Computed values

Rh$_2$Ge (Fm$\bar{3}$m) by anisotropic Eliashberg theory in r2SCAN → T$_c$ (anisotropic Eliashberg, r2SCAN) 0.1 K